formula  case  theory  remark  result
silicon (100)-(2×1) with a single hydrogen on each dimer atom  etch step (*Si)2(*SiH)SiF + HF(g) + NH3(g) → (*Si)2SiF2 + *SiH2 + NH3(g) (HF breaking the Si-Si dimer bond, with NH3 as the proton's relay), 1.18 nm² supercell  r2SCAN+rVV10  this method missed its lab check on barriers; a higher saddle may lie on the way; the saddle covers only a later part of the step; the saddle covers only part of the step  backward barrier from the adsorbed product state 1.21 eV
α-cristobalite SiO2(101) with 4.9 Q3 silanols (single Si-OH) per nm²  reaction O-Mo(NMe2)3* + H2O → O-Mo(NMe2)2(OH)* + HNMe2 (co-reactant's ligand exchange; following O-H* + Mo(NMe2)4 → O-Mo(NMe2)3* + HNMe2; the grafted Mo is bonded to one O of the surface), 1.63 nm² supercell  RPBE//r2SCAN+rVV10  r2SCAN+rVV10 missed its lab check on barriers; a lower path may exist; a structure isn't fully relaxed  backward barrier from the adsorbed products 0.41 eV; energetic span of the reaction path, desorption included (largest rise from any state to a later one) 0.55 eV
otherwise clean silicon (001) surface with 2×1 periodicity and a single germanium atom immediately below the reaction site  reaction SiH3* → SiH2* + H* (decomposition of an adsorbed fragment; the group's H moves to a surface Si atom that is three or more bonds from its site, and its Si atom bonds to a surface Si atom that is bonded to its site) at the two atoms of one dimer (Si-SiH3 and Si-H), 2.36 nm² supercell  r2SCAN+rVV10  this method missed its lab check on barriers; a bare dimer is flat rather than buckled in some state; a spin crossing wasn't calculated; a structure isn't fully relaxed; the product isn't quite the equation's  reverse barrier from an intermediate 0.41 eV
β-Si3N4(0001) with NH2 and NH coverages of 6.0 and 6.0 nm⁻²  etch step (*N)2(*NH)SiBr + H2O(g) → (*N)2SiBr(OH)···*NH2 (H2O adding across the Si-N back bond (to *NH)), cell area 1.50 nm²  HSE06-D3(BJ)//r2SCAN+rVV10 with a CCSD(T) cluster correction  r2SCAN+rVV10 missed its lab check on barriers; a lower path may exist; other bonds change too; the product isn't quite the equation's  backward barrier 2.83 eV
near-interface Si dangling bond with three Si neighbours in HfO2/SiO2/Si(001)  0.6 Å into the Si from interface 4, the lower (001) face of Si against SiO2, total charge 0, reaction: Si• + NH3 → Si-NH2 + H  RPBE  one path at one site in one model; the released atom ends up bonded, not free; the bonds that change differ from those named; the products have a lower arrangement; not checked against measurements  backward barrier 0.21 eV; reaction energy 1.16 eV